{"formula": "α-GaN", "case": "Ca-Si pair (Ca(Ga)–Si(Ga)), charge +1, spin 1/2, about C1 symmetry, nucleus: Ga with 4 N at 1.93 to 1.96 Å, 1.96 Å from the atom with the most spin", "xc": "r2SCAN on HSE06 geometries", "remark": "the isotropic part lacks core polarization; in a test radical the isotropic part was over 25% off the all-electron value", "isotropic ⁶⁹Ga hyperfine coupling a [MHz]": -93.3, "axial ⁶⁹Ga hyperfine coupling b (A∥ = a + 2b) [MHz]": 2.33}
{"formula": "zinc-blende GaAs", "sg": "F-43m", "case": "O on As's site next to interstitial H, net spin 1 μB at charge +1 and 0 μB at charge 0, in a metastable form at charge 0", "xc": "HSE", "remark": "one charge is never the lowest (negative U); it has rearranged away from the named sites; one vibration describes it poorly; from an extrapolated curve; such values missed their lab check", "Huang Rhys factor (charge +1, from the geometry of charge 0)": 69}
{"formula": "gas-phase dissociative ionization e⁻ + BMe2(acac) → BMe2 + acac⁺ (rearranged) + 2 e⁻", "case": "acac: acetylacetonato", "xc": "B2GP-PLYP-D3(BJ)//ωB97X-D3(BJ)", "remark": "not checked against measurements", "thermochemical threshold energy at 0 K [eV]": 13.96}
{"formula": "the aqueous equilibrium [Ce(HO2)(H2O)7]³⁺ ⇌ [Ce(O2)(H2O)7]²⁺ + H⁺", "case": "ligand, in any protonation state: peroxide", "xc": "PBE0-D3(BJ)/SMD//B3LYP-D4 with no outer waters and a literature proton hydration energy", "remark": "the same calculation in ωB97M-V/SMD missed its lab check; the method's mean absolute error on like measurements is 4.1 log units", "pKa at 25 °C": -5.1}